DFT results

Q: What does DFT-LDA give for SrBiO3 (space group C2/m)?
A: The enthalpy of formation is -2.13 eV atom⁻¹.

Task: estimate the WC result for hexagonal Mg-Ru-In compound Mg2RuIn (space group No. 194) (remark: doubtful: it includes the strain energy of another functional's geometry).
Answer: enthalpy of formation -0.04 eV atom⁻¹

Task: estimate the MACE-MPA-0 (machine-learned potential) result for orthorhombic Fe-Ni compound FeNi2 (space group No. 62).
Answer: enthalpy of formation -0.07 eV atom⁻¹

Task: estimate the r2SCAN+rVV10 result for monoclinic Sn2Ge2SeTe3 (space group No. 6).
Answer: enthalpy of formation -0.18 eV atom⁻¹

Task: estimate the MS0 result for tetragonal TiNi6Si (titanium nickel silicide) (space group No. 123) (remark: doubtful: it includes the strain energy of another functional's geometry).
Answer: enthalpy of formation -0.43 eV atom⁻¹

Task: estimate the DFT (PBEsol) result for monoclinic Mg2TeSe5 (space group No. 15).
Answer: enthalpy of formation -0.51 eV atom⁻¹

Q: What does MACE-MPA-0 (machine-learned potential) give for orthorhombic Li3NpS4 (lithium neptunium sulfide) (space group No. 69)?
A: The enthalpy of formation is -1.26 eV atom⁻¹.

Q: What does DFT (PBEsol) give for orthorhombic MoW3NiSi7 (molybdenum tungsten nickel silicide) (space group No. 25)?
A: The enthalpy of formation is 0.07 eV atom⁻¹.

Task: estimate the r2SCAN meta-GGA result for orthorhombic Zr-Pd-Cu compound Zr3Pd2Cu (space group No. 65).
Answer: enthalpy of formation -0.44 eV atom⁻¹

Q: What does PET-OMat-S (machine-learned potential) give for trigonal NbPt2SSe5 (space group No. 156) (remark: doubtful: it includes the strain energy of another functional's geometry)?
A: The enthalpy of formation is -0.50 eV atom⁻¹.

Q: What does r2SCAN meta-GGA give for HfO2 (space group Pca21)?
A: The enthalpy of formation is -3.91 eV atom⁻¹.
As measured, HfO2 (monoclinic, P21/c) has a formation enthalpy of -1144.7 kJ/mol (298 K).

Task: estimate the BLYP result for In3Bi3Te5Se (space group Cm) (remark: doubtful: it includes the strain energy of another functional's geometry).
Answer: enthalpy of formation -0.24 eV atom⁻¹

Q: What does AM05 give for Y5Pb2O12 (space group C2/m) (remark: doubtful: it includes the strain energy of another functional's geometry)?
A: The enthalpy of formation is -2.56 eV atom⁻¹.

Q: What does HSE06 hybrid DFT give for cubic Cr-Tl compound CrTl (space group No. 227)?
A: The enthalpy of formation is 0.27 eV atom⁻¹.

Task: estimate the r2SCAN meta-GGA result for SrCaAl2O5 (space group Cm) (remark: doubtful: it includes the strain energy of another functional's geometry).
Answer: enthalpy of formation -3.29 eV atom⁻¹

Q: What does PET-OMat-S (machine-learned potential) give for MgZr2Mo (space group P4/mmm)?
A: The enthalpy of formation is -0.01 eV atom⁻¹.